Calculated properties

At the r2SCAN meta-GGA level, the 13 O atoms (those within 4 Å of the defect) at an O vacancy holding one H (charge +1; as H on metal; the missing O was bonded to 2 In and 2 Zn; nearest metals Zn at 1.9 Å, In at 2.0 Å, In at 2.4 Å, Zn at 2.5 Å and Zn at 3.8 Å) in amorphous InGaZnO4 (remark: not checked against measurements; a learned potential made the glass; without the cell's charged background, about 0.2 eV higher per unit of positive charge) shows an initial-state ⟨EB(defect) − EB(no defect)⟩ for the O 1s level of the same atoms of 0.14 eV.